First-principles data

At the DFT-HSE06 level, a (10-10)-oriented MgPd3Cu2 surface in P-3m1, no. 164 (14.7 Å thick film) shows a mean density of states in a window of roughly ±0.2 eV centred on EF of 0.195 states/eV per atom.

According to DFT-r2SCAN, a (110)-oriented slab of MgZr2Pt (t ≈ 12 Å, outermost Mg atoms replaced with In) has a mean density of states in a window of roughly ±0.2 eV centred on EF of 0.654 states/eV per atom.

According to DFT-r2SCAN, the (100) surface of CaGa3Al in I4mm (8.6 Å film) (remark: doubtful) has a mean density of states in a window of roughly ±0.2 eV centred on EF of 0.373 states/eV per atom.

At the DFT-PBEsol level, CdO in I4/mcm shows a mean density of states in a window of roughly ±0.2 eV centred on EF of 0.092 states/eV per atom.

At the r2SCAN+SOC level, a (110)-oriented Y5IrZn4 surface in P4/mmm, no. 123 (9.9 Å thick film) shows a mean density of states in a window of roughly ±0.2 eV centred on EF of 0.763 states/eV per atom.

At the DFT-PBEsol level, a (001)-oriented Ag4Al7 surface in C2/m, no. 12 (13.1 Å thick film) shows a mean density of states in a window of roughly ±0.2 eV centred on EF of 0.359 states/eV per atom.

At the DFT-r2SCAN level, a (110)-oriented Zr2MnRh surface in P4/mmm, no. 123 (6.8 Å thick film) (remark: doubtful) shows a mean density of states in a window of roughly ±0.2 eV centred on EF of 0.897 states/eV per atom.

At the DFT-PBEsol level, a (11-20)-oriented CoPt3 surface in R-3m, no. 166 (13.6 Å thick film) shows a mean density of states in a window of roughly ±0.2 eV centred on EF of 1.234 states/eV per atom, an electron spin polarization in an energy window around EF of -18.83 % and a maximum site-projected spin moment of 2.135 μ_B.

According to vdW-DF2, a (110) film of CeC2 (about 10 Å thick, with Ca for the outermost Ce) has a mean density of states in a window of roughly ±0.2 eV centred on EF of 1.027 states/eV per atom, an electron spin polarization in an energy window around EF of 49.51 % and a maximum site-projected spin moment of 0.446 μ_B.

According to MS-PBEl, a (101)-oriented slab of Sc3PdGa2 (parent-cubic {310} orientation, thickness of about 9 Å, with replacement of the outermost gallium by indium) has a mean density of states in a window of roughly ±0.2 eV centred on EF of 0.760 states/eV per atom.

At the DFT-HSE06 level, a (10-10)-oriented MgNi4Ga3 surface in R-3m, no. 166 (5.9 Å thick film) shows a mean density of states in a window of roughly ±0.2 eV centred on EF of 0.374 states/eV per atom.

According to SG4, the (100) surface of MgCu5 in C2/m (11.6 Å film) has a mean density of states in a window of roughly ±0.2 eV centred on EF of 0.358 states/eV per atom.

At the DFT (LDA) level, a (010)-oriented Cs4PtO4 surface in C2/m, no. 12 (13.2 Å thick film) shows a mean density of states in a window of roughly ±0.2 eV centred on EF of 1.250 states/eV per atom.

According to DFT-PBEsol, a (100)-oriented SrCaSi4 surface in I-4m2, no. 119 (4.3 Å thick film) has a mean density of states in a window of roughly ±0.2 eV centred on EF of 0.624 states/eV per atom.

At the DFT-PBEsol level, a (010)-oriented slab of TaWSi (~9 Å thick ({100} of the parent tetragonal lattice), outermost Ta replaced by Mo) shows a mean density of states in a window of roughly ±0.2 eV centred on EF of 0.822 states/eV per atom.

At the DFT-PBEsol level, a (101)-oriented Ba2Rh surface in P4_2/mnm, no. 136 (7.7 Å thick film) shows a mean density of states in a window of roughly ±0.2 eV centred on EF of 0.951 states/eV per atom.

According to DFT-r2SCAN, Hf2Nb2Zn in I4/mmm, no. 139 has a mean density of states in a window of roughly ±0.2 eV centred on EF of 0.958 states/eV per atom.

According to DFT-HSE06, the (001) surface of Pt2Pd8Sn in C2/m (17.8 Å film) has a mean density of states in a window of roughly ±0.2 eV centred on EF of 0.775 states/eV per atom.

According to HISS, a (11-20)-oriented TiNiAl2 surface in P3m1, no. 156 (5.6 Å thick film) has a mean density of states in a window of roughly ±0.2 eV centred on EF of 0.432 states/eV per atom.

At the HISS level, a (010)-oriented Hf3Rh2CuGaAl2 surface in Amm2, no. 38 (18.5 Å thick film) (remark: doubtful) shows a mean density of states in a window of roughly ±0.2 eV centred on EF of 0.279 states/eV per atom.

According to HSE03, MgY2S3 in I4/mmm, no. 139 has a mean density of states in a window of roughly ±0.2 eV centred on EF of 0.243 states/eV per atom.

At the DFT-r2SCAN level, a (100)-oriented tetragonal Rh2CoSb surface (7.9 Å thick film) shows a mean density of states in a window of roughly ±0.2 eV centred on EF of 0.566 states/eV per atom, an electron spin polarization in an energy window around EF of -4.27 % and a maximum site-projected spin moment of 2.119 μ_B.

At the OFR2 level, a (100)-oriented Y2InSn2 surface in P4/mbm, no. 127 (15.4 Å thick film) (remark: doubtful) shows a mean density of states in a window of roughly ±0.2 eV centred on EF of 0.478 states/eV per atom.

At the DFT-HSE06 level, the (10-11) surface of Ni2H in P-3m1 (9.6 Å film) shows a mean density of states in a window of roughly ±0.2 eV centred on EF of 0.152 states/eV per atom, an electron spin polarization in an energy window around EF of -12.90 % and a maximum site-projected spin moment of 0.989 μ_B.

At the HISS+SOC level, a (11-20)-oriented NiAuSnSb surface in P3m1, no. 156 (10.3 Å thick film) shows a mean density of states in a window of roughly ±0.2 eV centred on EF of 0.346 states/eV per atom.

According to DFT-HSE06, a (110)-oriented Ru2NiCu surface in P4/mmm, no. 123 (9.0 Å thick film) has a mean density of states in a window of roughly ±0.2 eV centred on EF of 0.924 states/eV per atom.

At the DFT-HSE06 level, the (010) surface of La3Y2Au3 in Immm (8.0 Å film) shows a mean density of states in a window of roughly ±0.2 eV centred on EF of 0.989 states/eV per atom.

At the DFT-HSE06 level, CaMg3Zn in P2_1/m, no. 11 shows a mean density of states in a window of roughly ±0.2 eV centred on EF of 0.425 states/eV per atom.

At the r2SCAN+D3(BJ) level, a 2D slab of TiSTe in P2/m, no. 10 (layer count 2) shows a mean density of states in a window of roughly ±0.2 eV centred on EF of 0.257 states/eV per atom.

According to DFT-HSE06, the (100) surface of Ti2NbAl3 in Cmmm (9.9 Å film) has a mean density of states in a window of roughly ±0.2 eV centred on EF of 0.496 states/eV per atom.

According to DFT-PBEsol, the (110) surface of CaLaInGa in F-43m (10.7 Å film) (remark: doubtful) has a mean density of states in a window of roughly ±0.2 eV centred on EF of 0.712 states/eV per atom.

At the rev-vdW-DF2 level, a (001)-oriented slab of Ir2Rh (thickness t ≈ 11 Å) shows a mean density of states in a window of roughly ±0.2 eV centred on EF of 1.106 states/eV per atom.